First-principles data

HSE06-D3(BJ) on r2SCAN+rVV10 geometries run on antiparallel bilayer of GaSe in AbbA AccA stacking, anion positions in capital letters, lowest atomic plane first (remark: not checked against measurements; sensitive to the layer spacing, which this method didn't relax) finished: energy relative to AbbA BaaB stacking = 101.89 meV per unit cell
rev-vdW-DF2 run on antiparallel bilayer of InSe in AbbA AccA stacking, anion positions in capital letters, lowest atomic plane first (remark: not checked against measurements; sensitive to the choice of valence shells) finished: energy relative to AbbA BaaB stacking = 83.99 meV per unit cell, vdW gap d_vdW (atomic plane to atomic plane) = 3.766 angstrom